reaction Al(N(CH3)2)3* → Al(N(CH3)2)2* + N(CH3)2* on Al/Ni-terminated NiAl(110) precovered with 2.4 Me-amd per nm², 1.64 nm² cell, Me-amd: N,N'-dimethylacetamidinate by rev-vdW-DF2 (remark: the saddle has no imaginary mode on a rigid slab) -> Al-N distance in the transition state (breaking bond) 3.36 Å, net Bader charge on the adsorbate in the transition state -0.45 e, zero-point correction to the forward barrier -0.03 eV
the reaction Al(CH3CH(CH2)CH3)(N(CH3)2)* → Al(CH3CH(CH2)CH3)* + N(CH3)2* on Al-terminated D023-ZrAl3(110) by rev-vdW-DF2 -> Al-N distance in the transition state (breaking bond) 3.11 Å, magnitude of the transition state's imaginary frequency (rigid slab) 105 cm-1, net Bader charge on the adsorbate in the transition state -0.84 e, zero-point correction to the forward barrier -0.05 eV